First-principles data

formula  system  theory  remark  height of the +1/-1 charge-state transition level above the valence band maximum of monoclinic HfO2 [eV]
interstitial H near the interface of monoclinic HfO2(001) on amorphous SiO2  1.5 Å into the amorphous SiO2 from interface 1, bonded to 1 O at charge +1, bonded to 1 Si at charge -1  DFT-r2SCAN  one site in one model; the same calculation in HSE06 missed its lab check  3.29